Computed values

At the HSE level, the (110) ZnAgYLa surface [F-43m] (12.9 Å film) (remark: doubtful: it includes the strain energy of another functional's geometry) shows a specific surface energy of 0.93 J/m². At the LDA level, copper substituting for nickel in nickel carbide (Ni3C) [P6322] (1 in 18) (remark: doubtful: it includes the strain energy of another functional's geometry) shows a substitutional energy of 0.57 eV. At the HSE level, NiIr3 [P-6m2] shows a computed band gap of 0.00 eV. At the mBJ level, germanium substituting for arsenic in Mg4CsP2As [P4/mmm] (1 in 4) shows a computed largest energy gap near the Fermi level of 1.678 eV and a computed occupied-unoccupied gap of 0.000 eV. According to r²SCAN, a neutral vacancy on the bismuth sublattice in Sr2HgPBi [P21/m] (30-atom cell, from the pure elements) has a defect formation enthalpy ΔHf of 1.70 eV. According to HISS, a (100) film of CaCo2Si2 (about 10 Å thick, with Ni for the outermost Co) has a work function φ of 3.94 eV. According to GGA-PBEsol, silicon substituting for tungsten in Al12W [Im-3] (1 in 4) has a substitutional energy of 2.08 eV. At the BEEF-vdW level, the (110) surface of Ca2CdSb2 [Pnma] (7.7 Å film) shows an electron affinity χ of 3.58 eV. At the GGA-PBEsol level, ordered Rb0.5Li0.5Cl [Cmcm] shows a mean atomic volume of 26.1 Å³ per atom. According to r²SCAN, a neutral vacancy on the gold sublattice in Al3AuPt2Zr3 [P31m] (54-atom cell) has a mean outward NN displacement Δr around the defect of -0.095 Å and a maximum host-atom displacement of 0.125 Å. According to HSE, a neutral vacancy on the nitrogen sublattice (site 3 of 3) in W2Ta3N5 [P-6m2] (40-atom cell, from the pure elements) (remark: doubtful: it includes the strain energy of another functional's geometry) has a defect formation enthalpy ΔHf of 3.77 eV. At the PET-OMAD-S (machine-learned potential) level, a neutral titanium-on-iridium antisite defect in Ir3Ti2Zr3 [P63/mcm] (32-atom cell, from the pure elements) shows a defect formation enthalpy ΔHf of 2.38 eV. According to AM05, Zr substituting for Ta (site 1 of 2) in TiTaC [R3m] (1 in 8) (remark: doubtful: it includes the strain energy of another functional's geometry) has a substitutional energy of 0.02 eV. According to GGA-PBEsol, the (100) Sn2Pd4La surface [P42/mnm] (8.0 Å film) has a mean nearest-neighbor separation of 2.692 Å, a film thickness measured between the outermost atomic centers of 6.300 Å and a shortest interatomic distance of 2.627 Å. According to HISS, the (11-20) NiLaGe surface [P63/mmc] (8.2 Å film) has a work function φ of 3.75 eV. At the HSE level, the (10-10) AlMn3Nb2 surface [P63/mmc] (12.5 Å film) (remark: doubtful) shows a work function φ of 4.22 eV. According to r²SCAN, Li2RbSbBr6 [R-3] has a lattice constant a of 6.941 Å and a cell length c of 24.88 Å. At the r²SCAN level, antimony substituting for sulfur (site 3 of 4) in ordered Cd0.8Hg0.2S0.8Te0.2 [Cm] (1 in 12) shows a computed largest energy gap near the Fermi level of 0.613 eV and a computed occupied-unoccupied gap of 0.000 eV. According to r²SCAN, magnesium substituting for aluminum (site 2 of 4) in Al4Ga2AsSb5 [P3m1] (1 in 16) has a lattice constant a of 4.299 Å, a cell length c of 21.18 Å, a mean dopant-site bond length (CN = 4) of 2.740 Å and a change in average atomic volume of 0.464 %. According to LDA (VWN), AlPd6Mo [P4/mmm] has an electronic DOS in a window of about ±0.4 eV centered on the Fermi energy of 0.741 states/eV per atom and a max. atomic spin moment ms of 0.001 μ_B. At the BEEF-vdW level, the (11-20) NaGeP surface [P63mc] (10.9 Å film) shows an ionisation energy of 3.93 eV. According to r2SCAN+D3(BJ)-ATM, the (100) LaSeO3F surface [P-1] (9.2 Å film) has a computed minimum direct band gap of 4.835 eV. According to HSE, a neutral vacancy on the zinc sublattice (site 2 of 8) in ordered ZnSe0.5Te0.5 [R3m] (48-atom cell, from the pure elements) (remark: doubtful: it includes the strain energy of another functional's geometry) has a defect formation enthalpy ΔHf of 3.81 eV. At the HSE level, W2NbGe2Si4 [I4mm] shows a computed band gap of 0.00 eV.